Within PBEsol on HSE06 geometries, substitutional Nb on the Hf site in monoclinic hafnium oxide (charge -1, spin 1, about C1 symmetry, nucleus: Nb with 7 O at 2.11 to 2.28 Å, part of the defect and with the most spin) (remark: not checked against measurements) is found to have a ⁹³Nb NQCC of 41.1 MHz.